First-principles data

Formula & Symmetry & System & Functional & WF [eV] \\
\hline
CsCl-type TmCd & Pm-3m & (110) surface & DFT (r2SCAN) & 3.8 \\
(100) orthorhombic BaAu$_3$In$_3$ surface & Pmmn & - & DFT (r2SCAN) & 3.8 \\
(110) tetragonal Ti$_2$CN surface & P4/mmm & - & DFT (r2SCAN) & 3.5 \\
(112) orthorhombic NbNiAs surface & Pnma & NSP calculation & r²SCAN+rVV10 & 4.6 \\
(101) monoclinic Ti$_3$Se$_4$ surface & C2/m & - & DFT (r2SCAN) & 4.4 \\
(100) monoclinic La$_2$Pd$_2$Ge surface & C2/c & - & DFT (r2SCAN) & 2.5 \\
niccolite (nickel arsenide) & - & (11$\bar{2}$0) slab, NSP calculation & r²SCAN+rVV10 & 5.0 \\
ScW2 & Fd-3m & (100) surface & DFT (r2SCAN) & 3.8 \\
(10$\bar{1}$0) hexagonal Nd$_3$Dy surface & P6$_3$/mmc & - & r²SCAN+rVV10 & 3.2 \\
UReB3 & P63/mmc & (0001) surface & DFT (r2SCAN) & 3.6 \\
(201) tetragonal Y$_2$MgNi$_2$ surface & P4/mbm & NSP calculation & DFT (r2SCAN) & 3.3 \\
LaTiGe & P4/nmm & (001) surface & DFT (r2SCAN) & 2.5 \\
(001) monoclinic Pd$_6$CuSb surface & C2/m & - & DFT (r2SCAN) & 4.7 \\
(010) monoclinic Sr$_3$CuGa$_2$ surface & C2/c & - & DFT (r2SCAN) & 2.2 \\
HfVAs & I4/mmm & (112) surface & DFT (r2SCAN) & 3.9 \\
(105) tetragonal CoPt$_4$ surface & I4/mmm & - & DFT (r2SCAN) & 5.5 \\
U2Pt3Al & C2/m & (001) surface & DFT (r2SCAN) & 3.6 \\
orthorhombic CGeMn$_2$Y(110) slab & Cmcm & - & DFT (r2SCAN) & 3.1 \\
(151) orthorhombic Zr$_2$Zn$_2$In surface & Cmmm & - & DFT (r2SCAN) & 4.0 \\
(103) tetragonal Mg$_7$Au$_2$In surface & I4/mmm & - & DFT (r2SCAN) & 3.5 \\
(0001) hexagonal Ir$_2$Si$_3$ surface & P6$_3$/mmc & - & DFT (r2SCAN) & 4.7 \\
(0001) hexagonal ScRuAl surface & P$\bar{6}$m2 & - & DFT (r2SCAN) & 4.0 \\
(001) tetragonal Sr$_2$Ti$_2$O$_5$ surface & P4/mmm & - & DFT (r2SCAN) & 2.8 \\
(012) orthorhombic Lu$_3$Pd$_2$Ga$_9$ surface & Immm & - & DFT-PBEsol & 4.1 \\